Computed values

Ba2ZnZrS5 (Cmc21) by r²SCAN+rVV10 => C11 114 GPa, C12 30.8 GPa, C13 36.6 GPa, C22 68.4 GPa, C23 39.4 GPa, C33 76.7 GPa
Ca2PtP (Amm2) by r²SCAN => C44 33.4 GPa, C55 29.3 GPa, C66 21.7 GPa
Zn3Se2S (Cc) by r²SCAN => C11 120 GPa, C12 48.1 GPa, C13 39.7 GPa, C22 120 GPa, C23 39.9 GPa, C33 128 GPa
As4Eu3Ga2 (C2/c) by r²SCAN+rVV10 => C46 -0.2 GPa
Zr4CAs2N (P-3m1) by r²SCAN => C11 283 GPa, C12 99.8 GPa, C13 119 GPa, C33 331 GPa, C44 144 GPa, C14 -0.7 GPa
Al2Mn (Cmmm) by r²SCAN => C11 204 GPa, C12 54.6 GPa, C13 51.0 GPa, C22 188 GPa, C23 46.6 GPa, C33 160 GPa
W2RhB2 (Immm) by r²SCAN => C44 115 GPa, C55 242 GPa, C66 223 GPa
C2MnSc2 (C2/m) by r²SCAN => C46 -4.8 GPa